First-principles data

Crystal  Symmetry  Case  Theory  Remark  Result
NbW2Mo3  Cmm2  (010) surface, 4.5 Å film  r²SCAN  -  density of states N(E) averaged over approximately E_F ± 0.2 eV 1.028 states/eV per atom
Si2GeSn  R3m  -  r²SCAN  -  atomic volume 24 Å³/atom
ordered Sn₀.₅Si₀.₂₅Ge₀.₂₅O₂  Pm, #6  -  PBEsol+D3(BJ)  -  CBM effective mass 0.21 mₑ
NbWSe₄  P6̄m2, #187  V(Se)⁰ center (next to 3 Nb), 24-atom supercell, elemental reference states  optB88-vdW  doubtful: it includes the strain energy of another functional's geometry  formation energy 2.3 eV
ordered Sn₀.₁₂₅Si₀.₁₈₇₅Ge₀.₆₈₇₅  Pm, #6  -  SevenNet-l3i5 (machine-learned potential)  -  bulk modulus 58 GPa
Ta₂TiC₃  I4/mmm, #139  Mn(Ti) center, on 1 of 5 sublattice sites  PBEsol  -  density of states N(E) averaged over approximately E_F ± 0.4 eV 0.332 states/eV per atom; spin polarization near E_F -4.86 %; net spin magnetic moment per cell 1.708 μB; largest atomic spin magnetic moment 1.945 μB
CdHg₅SeS₅  Pm, #6  -  PBE  -  mass density 6.855 g/cm³; mean NN distance 2.593 Å; unit cell dimension a 7.376 Å; b-axis length 4.263 Å; lattice parameter c 10.44 Å; β (conventional cell) 90.03 °
ordered In₀.₇₅Ga₀.₂₅P₀.₇₅As₀.₁₂₅Sb₀.₁₂₅  Cm, #8  -  MACE-MPA-0 (machine-learned potential)  -  bulk modulus 63 GPa
ordered TlGaSe₀.₅Te₀.₅S  Pma2, #28  -  HSE06  -  computed electronic band gap 0.9 eV
GeSi₂N₄  P2₁/m, #11  (010) surface, 7.4 Å thick film  PBE  -  E_vac − E_CBM 4.7 eV
FeCo2Pt  C2/m  -  PET-OMat-S (machine-learned potential)  -  E_form -0.1 eV atom⁻¹
ordered SnS₁.₅Se₀.₅  Imm2, #44  P(S) center (site 3 of 3), on 1 of 12 sublattice sites  r²SCAN  -  net spin magnetic moment per cell 0.998 μB; largest atomic spin magnetic moment 0.318 μB